| formula | symmetry | theory | remark | alloy formation enthalpy from the P21/m parent compounds RbNaCuAs and RbLiCuAs [meV atom⁻¹] |
|---|---|---|---|---|
| Rb2NaLiCu2As2 | Pm | AM05 | doubtful: it includes the strain energy of another functional's geometry | 14.45 |